[RPBE//rev-vdW-DF2] CH3CH(CH3)OH* → CH3CH(CH3)O* + H* on Ru(0001) with 1.9 chd per nm², 1.59 nm² cell, chd: 1,3-cyclohexadiene (remark: any barrier to entering the layer is left out): apparent activation energy relative to the gas-phase reactant = 0.97 eV